1. GaIn₅As₆ in P31m: DFT (PBEsol) V/N 27.2 A^3/atom
2. PdRuSc₂ in P4/mmm: MACE-MPA-0 (machine-learned potential) V/N 17.2 A^3/atom
3. Bi₃SbO₄F₄ in Cm: HSE06+D3(BJ) calculated bandgap 4.36 eV
4. Mo₆WCo in C2/m: DFT (r2SCAN) (remark: not the ground state) magnetic moment per atom 0.28 μB per atom
5. BaSeBr in Immm: DFT (PBEsol) enthalpy of formation -1.89 eV atom⁻¹
6. w-boron nitride in P6₃mc: G0W0+BSE binding energy of the lowest Q = 0 exciton 0.585 eV, lowest bright exciton energy 9.545 eV, RI at 589 nm (incl. excitons) 2.187 [measured: BN (hexagonal, P63/mmc): exciton binding energy 130 meV; BN (phase not stated): refractive index 2.0727 (at 1.22364e+06 nm, at 245 GHz)]
7. TiSiC₂ in P-4m2, -1% uniaxial strain along [110]: DFT (LDA) V/N 11.4 A^3/atom
8. Li₂CsSb in Pmmn: DFT (PBEsol) bulk modulus K 17 GPa
9. In₄ScLuS₈ in C2/m, -3% biaxial strain in the (010) plane: DFT (PBEsol) (remark: without LO-TO splitting) highest optical phonon frequency at Γ 307 cm-1
10. Ga₇P₃As₄ in R3m: r2SCAN+rVV10 (remark: doubtful: it includes the strain energy of another functional's geometry) enthalpy of formation -0.46 eV atom⁻¹
11. Al₂Ni₄TiSc in P4/mmm, on the lattice of ScTiCu4Al2: DFT (r2SCAN) D(E) averaged from about 0.2 eV below to about 0.2 eV above EF 0.663 states/eV per atom
12. InBN₂ in P-4m2: DD-RSH-CAM calculated bandgap 1.98 eV
13. PtTiS₂Te₂ in P3m1: r2SCAN+SOC D(E) averaged from about 0.2 eV below to about 0.2 eV above EF 0.566 states/eV per atom, highest spin moment of any atom 0.263 μ_B, highest atom-resolved orbital moment mL in absolute value 0.003 μ_B
14. ScSbSe in P4/nmm: hybrid DFT (HSE06) bulk modulus K 61 GPa
15. Zn₃Ti₄ in P6/mmm: DFT (r2SCAN) (remark: doubtful) electron-phonon resistivity at 300 K 63.8 μΩ cm
16. KGeSb in R3m: RPA@r2SCAN enthalpy of formation -0.30 eV atom⁻¹